ωB97M-V//ωB97X-D3(BJ) predicts that gaseous Zn(OEt) (name: ethoxozinc) has a Zn 4s share of the orbital emptied by vertical ionization of 62 %, a O 2p share of the orbital emptied by vertical ionization of 19 %, a share of the orbital emptied by vertical ionization that lies outside the free atoms' occupied shells of 11 % and a root-mean-square radius of the orbital emptied by vertical ionization of 1.8 Å.
ωB97M-V//ωB97X-D3(BJ) predicts that gaseous ZnMe (name: methylzinc) has a Zn 4s share of the orbital emptied by vertical ionization of 53 %, a C 2p share of the orbital emptied by vertical ionization of 28 %, a C 2s share of the orbital emptied by vertical ionization of 5 %, a share of the orbital emptied by vertical ionization that lies outside the free atoms' occupied shells of 13 % and a root-mean-square radius of the orbital emptied by vertical ionization of 1.9 Å.
ωB97M-V//ωB97X-D3(BJ) predicts that gaseous Zn(NHMe) (name: (methylamido)zinc) (remark: spin-contaminated) has a Zn 4s share of the orbital emptied by vertical ionization of 69 %, a N 2p share of the orbital emptied by vertical ionization of 12 %, a N 2s share of the orbital emptied by vertical ionization of 4 %, a share of the orbital emptied by vertical ionization that lies outside the free atoms' occupied shells of 12 % and a root-mean-square radius of the orbital emptied by vertical ionization of 1.7 Å.
ωB97M-V//ωB97X-D3(BJ) gives gaseous ZnI (name: zinc monoiodide) a Zn 4s share of the orbital emptied by vertical ionization of 55 %, a I 5p share of the orbital emptied by vertical ionization of 34 %, a share of the orbital emptied by vertical ionization that lies outside the free atoms' occupied shells of 9 % and a root-mean-square radius of the orbital emptied by vertical ionization of 2.1 Å.